formula & symmetry & system & method & remark & result \\
\hline
amorphous Zr2Al2O7 & - & reaction Zr-O + HBr → Zr-Br + H-O of one molecule with one Zr-O bond, at one 2.19 Å bond picked as typical, with the attacked Zr bonded to 7 O, and the leaving O to 1 Al and 3 Zr at angles of 101°, 105° and 114° to the bond & r2SCAN+rVV10 & a learned potential made the glass; other bonds change too; the highest of 2 saddles; the attacked bond doesn't fully break & change in zero-point energy from the isolated gas molecule and empty glass to the transition state 0.07 eV \\
NH2- and NH-covered beta-phase Si3N4(0001) (6.0 and 6.0 per nm², respectively) & - & O atom (in C2CoNO3; bonded to N) of the adsorbed product of the step Co(CO)3(NO) → Co(CO)2(NO)* + CO, at a coverage of 0.67/nm² & HSE06 ΔSCF on r2SCAN+rVV10 geometries & its lab check passed, but had no case like this; the product may have lower forms; less sure, as electrons probably drifted into a level that the hole pulls down & E_B(O 1s) (adsorbate-free surface E_vac = 0, calibrated to one experimental line) 536.78 eV \\
reaction Ni(tmeda)(C2H5)Cl* + H* → Ni(tmeda)Cl* + C2H6* on Al-terminated NiAl(100) & - & tmeda: tetramethylethylenediamine & r2SCAN+rVV10//rev-vdW-DF2 & the same calculation in rev-vdW-DF2 missed its lab check; a bond is so stretched that an adsorbate may be little more than its pieces; a pose with a barely broken bond is lower; an earlier saddle may be higher; the top lies below the separated reactants or products & ΔE‡ from the separately adsorbed reactants -0.28 eV \\
HfSiO4 & I41/amd & Al on Si's site next to N on O's site, in its lowest form at each charge & HSE06 hybrid DFT & the supercell may bias an open shell's anisotropy; not checked against measurements & ΔE_f (q = +3, E_F = E_VBM) at a hydrostatic volume change ΔV/V_0 = -1.5% 175 meV; ΔE_f (q = +3, E_F = E_VBM) at a hydrostatic volume change ΔV/V_0 = +1.5% -182 meV; formation energy at -2% (001) biaxial strain relative to the unstrained crystal, charge state +3, Fermi level at the valence band maximum 353 meV; formation energy at +2% (001) biaxial strain relative to the unstrained crystal, charge state +3, Fermi level at the valence band maximum -378 meV; formation enthalpy change of the defect in charge state +3 with uniaxial loading along [100] to -1% strain, preferred orientation, Fermi energy at the valence-band edge 57 meV; formation enthalpy change of the defect in charge state +3 with uniaxial loading along [100] to +1% strain, preferred orientation, Fermi energy at the valence-band edge -124 meV \\
bond-breaking step HCOOH* → COOH* + hydrogen adatom on iridium (211) with a preadsorbed CO density of 9.1 nm⁻² & - & cell cross-section 1.09 nm^2 & RPBE//rev-vdW-DF2 & not checked against measurements & reaction energy with each species adsorbed separately -0.15 eV \\
AlAs (F-43m) with Si on 6.25% of the As sites (1.4×10²¹ cm⁻³) & - & periodic array of neutral dopants, at the undoped r2SCAN lattice, no spin-orbit coupling & LAK on r2SCAN geometries & not checked against measurements & Fermi level depth below the valence band maximum (undoped host, rigid-band approximation, same hole concentration) 0.231 eV; rigid-band density of states at the Fermi level of the undoped host at the same hole concentration 8.9e+21 per eV per cm³ \\
amorphous gallium-zinc oxide (2:1 Ga:Zn) & - & O atom (of a hydroxyl; neighbours Ga at 1.88 Å (which has 5 O), Zn at 2.01 Å (5 O); H at 0.972 Å; 0.97 Å from the defect) at interstitial H (charge -1; as a hydroxyl; nearest metals Ga at 2.4 Å, Zn at 2.5 Å, Zn at 2.7 Å, Ga at 3.2 Å and Ga at 3.2 Å) & HSE06 ΔSCF on r2SCAN geometries & a learned potential made the glass; metals trap two of the electrons; without the cell's charged background, about 0.2 eV higher per unit of positive charge & O 1s binding energy relative to the average for oxygen in the defect-free film 1.23 eV \\
Be substituting for Ta in amorphous Ta4N & - & averaged over sites & RPBE on r2SCAN geometries & not checked against measurements; a learned potential made the glass; sites were chosen for an easy hop of the host's atom & hopping barrier to a neighbouring vacant Ta site 0.68 eV \\
bixbyite In2O3 & - & Hg_In center, charge 0, spin 1/2, on the In site with 6 O at a mean 2.19 Å, about C2 symmetry, nucleus: In with 6 O at 2.13 to 2.23 Å, 2.21 Å from the atom with the most spin, mean of 2 alike & DD-PBE0 on HSE06 geometries & - & e²Qq/h of ¹¹⁵In 119 MHz; net spin within the atom's Voronoi cell -0.001 electrons \\
planar-constrained hexagonal h-ZnS with 16.7% of the cations replaced by Cd & - & fully relaxed Zn40Cd8S48 supercell, one special quasi-random structure & DFT-LDA & not checked against measurements & unit-cell parameter a 3.969 Å; c lattice parameter 5.634 Å \\
NbB2 & P6/mmm & Ge migration by the vacancy mechanism, on Nb's site, paired with a vacancy of Nb & optB86b-vdW on r2SCAN geometries & not checked against measurements; an upper bound; activation energies built on it missed their lab check & barrier to migration parallel to the (001) plane 4.39 eV; E_m (3D), upper bound 7.25 eV; highest saddle-point energy for solute jumps, relative to the most stable solute–vacancy pair 0.61 eV \\
Ti_Co at the Σ3 (112)[1-10] STGB in fluorite-structured CoSi2 & - & 1.04 nm² per solute atom & r2SCAN meta-GGA & not checked against measurements; the fracture surfaces are metastable & Rice-Wang change in work of separation per solute atom, solute at its most stable site on either fracture surface (negative if embrittling) -1.67 eV; change in ideal work of separation per area, solute in its most stable free-surface site on either side -0.26 J/m²; free-surface segregation energy from its most stable form, off the lattice sites beside an empty Co site, in bulk CoSi2 (negative if bound) (solute at its most stable site on either fracture surface) -2.17 eV \\